| Crystal | Case | Method | Remark | Thermodynamic charge transition level ε(+1/0) referenced to the Al0.25Ga0.75N valence band maximum [eV] |
|---|---|---|---|---|
| interstitial O near the SiO2/Al0.25Ga0.75N interfaces on both polar faces | 0.5 Å into the amorphous SiO2 from interface 2, the N face, (000-1), of Al0.25Ga0.75N against SiO2, bonded to 1 Ga + 1 Si at charge +2, bonded to 1 Ga + 1 Si at charge -2 | TASK | one site in one model; the defect moves or rebonds away from this site; the same calculation in HSE06 missed its lab check | 0.48 |